lone Au atom adsorbed on Pt(111) with both in-plane lattice constants expanded by 3%
functional: RPBE
remark: the same calculation in r2SCAN+rVV10 missed its lab check on metal adatoms; the program warned about an electronic state
adsorption energy from the free atom (negative if bound): -2.538 eV

single Mn adatom on monolayer MoS2 under 3% of biaxial tension
functional: r²SCAN+rVV10
remark: this method missed its lab check on metal adatoms; may depend on the cell and k-mesh; functionals disagree on its spin
adsorption energy from the free atom (negative if bound): -1.465 eV

single P atom adsorbed on monolayer 1T-ZrS2
functional: HSE06+D3(BJ)//r²SCAN+rVV10
remark: not checked against measurements
adsorption energy from the free atom (negative if bound): -1.657 eV

isolated Co adatom on Ta(110) whose top layer contains Mo at a fraction of 1/4
functional: PBEsol
remark: the same calculation in r2SCAN+rVV10 missed its lab check on metal adatoms; functionals disagree on its spin; the added element's arrangement is assumed
adsorption energy from the free atom (negative if bound): -5.505 eV

a single Ni adatom on 4H-SiC(0001), with one H on each top Si atom
functional: PBEsol
remark: the same calculation in r2SCAN+rVV10 missed its lab check on metal adatoms
adsorption energy from the free atom (negative if bound): -3.981 eV

isolated W adatom on Cu(100) whose top layer contains Ni at a fraction of 1/4
functional: RPBE
remark: the same calculation in r2SCAN+rVV10 missed its lab check on metal adatoms; functionals disagree on its spin; the added element's arrangement is assumed
adsorption energy from the free atom (negative if bound): -3.598 eV

single Pb atom adsorbed on monolayer 1T-PtSe2
functional: r²SCAN+rVV10
remark: this method missed its lab check on metal adatoms; may depend on the cell and k-mesh
adsorption energy from the free atom (negative if bound): -1.559 eV

single Ru adatom on graphene under 1.5% of biaxial tension
functional: PBEsol
remark: the same calculation in r2SCAN+rVV10 missed its lab check on metal adatoms
adsorption energy from the free atom (negative if bound): -2.532 eV

lone Na adatom on the bare (001) facet of tetragonal W2N (isotypic with β-Mo2N)
functional: r²SCAN+rVV10
remark: this method missed its lab check on metal adatoms; the slab's magnetism may be an artefact; the surface is metastable, as it has a lower form
adsorption energy from the free atom (negative if bound): -1.845 eV

phosphorus adatom on gold (111)
functional: r²SCAN+rVV10
remark: not checked against measurements
adsorption energy from the free atom (negative if bound): -3.736 eV

sulfur adatom on molybdenum (211)
functional: r²SCAN+rVV10
remark: not checked against measurements; the slab's magnetism may be an artefact
adsorption energy from the free atom (negative if bound): -6.233 eV

a single Zr adatom on Rh(111)
functional: r²SCAN+rVV10
remark: this method missed its lab check on metal adatoms; the slab's magnetism may be an artefact
adsorption energy from the free atom (negative if bound): -7.479 eV

zinc adatom on niobium (110)
functional: r²SCAN+rVV10
remark: this method missed its lab check on metal adatoms
adsorption energy from the free atom (negative if bound): -1.725 eV

lone Mg ad-atom directly on TiN(100), with no layer in between
functional: r²SCAN+rVV10
remark: this method missed its lab check on metal adatoms; the program warned about an electronic state
adsorption energy from the free atom (negative if bound): -0.831 eV

lone bismuth adatom on otherwise adsorbate-free β-Mo2N(001)
functional: RPBE
remark: the same calculation in r2SCAN+rVV10 missed its lab check on metal adatoms
adsorption energy from the free atom (negative if bound): -3.387 eV

isolated Cu adatom on Al(111) whose top layer contains Mn at a fraction of 1/4
functional: PBEsol
remark: the same calculation in r2SCAN+rVV10 missed its lab check on metal adatoms; the adatom is metastable, as it's lower once it enters or rearranges the surface; the adatom is partly embedded, or the surface buckles under it; the added element's arrangement is assumed
adsorption energy from the free atom (negative if bound): -3.976 eV

zinc adatom on osmium (0001)
functional: r²SCAN+rVV10
remark: this method missed its lab check on metal adatoms
adsorption energy from the free atom (negative if bound): -2.112 eV

cobalt adatom on iridium (110)
functional: r²SCAN+rVV10
remark: this method missed its lab check on metal adatoms; the program warned about an electronic state; the slab's magnetism may be an artefact
adsorption energy from the free atom (negative if bound): -5.010 eV

a single Pb adatom on Ru(10-10)
functional: r²SCAN+rVV10
remark: this method missed its lab check on metal adatoms; the slab's magnetism may be an artefact
adsorption energy from the free atom (negative if bound): -4.923 eV

a single Ru adatom on Ni(111) under 1.5% of biaxial tension
functional: RPBE
remark: the same calculation in r2SCAN+rVV10 missed its lab check on metal adatoms
adsorption energy from the free atom (negative if bound): -4.008 eV

single Mn adatom on monolayer h-BN under 1.5% of biaxial tension
functional: PBEsol
remark: the same calculation in r2SCAN+rVV10 missed its lab check on metal adatoms; a closer site of lower spin may have been missed
adsorption energy from the free atom (negative if bound): -0.084 eV

isolated Pb atom on Cl–Si(111) with one Cl bonded to every outermost Si atom
functional: PBEsol
remark: the same calculation in r2SCAN+rVV10 missed its lab check on metal adatoms
adsorption energy from the free atom (negative if bound): -1.392 eV

single Pt adatom on monolayer MoTe2
functional: PBEsol
remark: the same calculation in r2SCAN+rVV10 missed its lab check on metal adatoms
adsorption energy from the free atom (negative if bound): -3.998 eV

yttrium adatom on hafnium (0001)
functional: PBEsol
remark: the same calculation in r2SCAN+rVV10 missed its lab check on metal adatoms
adsorption energy from the free atom (negative if bound): -4.772 eV

one Zn adatom on unpassivated Ge(100) with buckled Ge–Ge dimers in a p(2×2) arrangement
functional: rev-vdW-DF2
remark: the same calculation in r2SCAN+rVV10 missed its lab check on metal adatoms
adsorption energy from the free atom (negative if bound): -0.857 eV